We ran optB88-vdW//rev-vdW-DF2 on the reaction cyclo[C(CH3)N(CH3)SiH2N(CH3)]* → cyclo[C(CH3)N(CH3)SiHN(CH3)]* + H* on Ni/Si-terminated NiSi(010) (axes b < a < c) (remark: not checked against measurements) and found that its reaction energy (each species adsorbed separately) is -0.29 eV. We ran rev-vdW-DF2 on the reaction Si2H6* → 2 SiH3* on Co/Si-terminated CoSi(100) precovered with 0.6 iPr-dad per nm² (1.56 nm² cell, iPr-dad: 1,4-diisopropyl-1,4-diazabutadiene) (remark: not checked against measurements; it may split as it lands) and found that its reaction energy (each species adsorbed separately) is -0.44 eV. When the reaction GaCl3(g) + H* → GaCl2* + HCl(g) (exchange with a surface group; the molecule's Cl atom bonds to the surface group's H atom, and the rest of the molecule stays on the surface) at a surface N atom on hydrogen-covered AlN(000-1) (H on three of every four top atoms, 1.00 nm² cell) is calculated with rev-vdW-DF2//r2SCAN+rVV10 (remark: not checked against measurements), the reaction energy (from the separated reactants to the separated products) is -0.26 eV. When the reaction MoO2Br2* → MoOBr2* + O* on Mo/Si-terminated tetragonal MoSi2(110) is calculated with r2SCAN+rVV10//rev-vdW-DF2 (remark: this method puts whole depositions too far uphill), the reaction energy (each species adsorbed separately) is -0.44 eV. When the reaction cyclo[CH2CH2CH2CH2CH2]* → cyclo[CH2CH2CH2CH2CH]* + H* on Pt(111) is calculated with optB88-vdW//rev-vdW-DF2 (remark: not checked against measurements), the reaction energy (each species adsorbed separately) is -0.07 eV. When SiH3Cl(a) → SiH2Cl(a) + H(a) on Si-terminated NbSi2(10-12) predosed to a coverage of 6.5 Br atoms/nm² (lateral cell area: 1.53 nm²) is calculated with r2SCAN+rVV10//rev-vdW-DF2 (remark: not checked against measurements; the surface itself rearranges), the reaction energy (each species adsorbed separately) is 0.04 eV. When the reaction SiH3CH3* → CH3* + SiH3* on Ni-terminated δ-Ni2Si(100) (axes b < a < c) precovered with 5.7 Cl per nm² (lateral cell area: 1.05 nm²) is calculated with optB88-vdW//rev-vdW-DF2 (remark: not checked against measurements), the reaction energy (each species adsorbed separately) is 0.20 eV. We ran rev-vdW-DF2 on r2SCAN+rVV10 geometries on the reaction Ge-Se + NH3 → Ge-NH2 + H-Se of one molecule with one Ge-Se bond in GeSe2 glass (single reaction site picked for a low TS: breaking bond 2.37 Å, first shell of attacked Ge 4 Se, first shell of leaving Se 2 Ge, angle at leaving atom 101°) (remark: the same calculation in r2SCAN+rVV10 missed its lab check on reaction energies; a learned potential made the glass) and found that its reaction energy (from the free gas and the empty glass, negative if favourable) is 0.35 eV. When the reaction SiCl3* + H* → SiCl2* + HCl(g) (elimination from an adsorbed fragment; the group's Cl leaves with the other site's H, and its Si atom bonds to that site) at two neighbouring rebonded atoms at a step's foot (Si-SiCl3 and Si-H) on Si(001)-(2×1):H surface with SB steps of the rebonded type, bare only at the reaction site (lateral cell area of 4.73 nm²) is calculated with ωB97M-V//r2SCAN+rVV10 (remark: not checked against measurements), the reaction energy (to the separated products) is 2.23 eV. We ran rev-vdW-DF2 on HCO_ads → CO_ads + H_ads on silicon-terminated Mo5Si3(110) (remark: not checked against measurements) and found that its reaction energy (each species adsorbed separately) is -0.64 eV. We ran rev-vdW-DF2 on the reaction Cu(cyclo[CCH2CH2CHCHCH2CH2CH])(hfac)* → Cu(hfac)* + cyclo[CCH2CH2CHCHCH2CH2CH]* on Al/Cu-terminated θ-CuAl2(101) (hfac: hexafluoroacetylacetonate) (remark: this method puts whole depositions too far uphill) and found that its reaction energy (each species adsorbed separately) is -0.60 eV. We ran r2SCAN+rVV10//rev-vdW-DF2 on the surface reaction SiHOC(CF3)(CHC(CF3)(O))(ads) → hfac(ads) + SiH(ads) on Ir(100) (hfac: hexafluoroacetylacetonate) (remark: not checked against measurements) and found that its reaction energy (each species adsorbed separately) is -0.81 eV.